Computed values

MgSn₂F₆ (P3m1); DD-r²SCANH with spin-orbit coupling; calculated E_gap: 6.78 eV
Hg₃Tc₂O₈ (P1̄); HSE06; calculated E_gap: 2.06 eV